Calculated properties

Sb2SSeI2 (space group Pmn21) by PBE+D3(BJ) => formation energy -0.5 eV/atom
Sb₂Se₂Te, freestanding sheet, two layers, turned 180°, Se over Se by PBE+D3(BJ) (remark: doubtful) => ionisation energy 4.5 eV
MnP-type palladium monogermanide (space group Pnma, no. 62) by PBEsol => density of states within about 0.4 eV of the Fermi energy 0.280 states/eV per atom
ZrNbTi2Ge4 (space group P2/m), 2 + 2 superlattice by PBEsol => density of states within about 0.4 eV of the Fermi energy 0.524 states/eV per atom
KTlTeCl6 (space group R-3m), 2 + 2 superlattice by PBEsol => theoretical bandgap 2.2 eV
chalcopyrite copper gallium disulfide by BLYP => conduction-band effective mass 0.12 m_e; vs measured: electron mass = 0.13 m_e (phase-shift-difference)
W₂Mo₂S₄Se₃Te (space group Pm, no. 6), 2 + 2 superlattice by HSE06@PBE => theoretical bandgap 1.0 eV
Sn₄S₄SeTe₃ (space group Cm, no. 8) by SevenNet-0 (machine-learned potential) => formation energy -0.3 eV/atom